Computed values

Sr6Au5Sn (Immm); r2SCAN meta-GGA; distance between the nearest strontium and gold atoms: 3.29 Å; distance between the nearest strontium and tin atoms: 3.37 Å